LAK on r2SCAN geometries run on amorphous InGaZnO4 cooled from the melt at 270 K/ps, O atom (bonded to 3 Ga and 1 Zn; to 3 Ga without the defect; 3.78 Å from the defect) at interstitial H (charge -1; as a hydroxyl; nearest metals Zn at 2.1 Å, Ga at 2.3 Å, Ga at 2.5 Å, In at 2.9 Å and In at 3.2 Å) (remark: such values missed their lab check; a learned potential made the glass; metals trap two of the electrons, and in HSE06 such forms are almost never as stable as charge +1; includes a lasting rearrangement of the glass) finished: electric quadrupole coupling constant C_Q of the O-17 nucleus = -3.12 MHz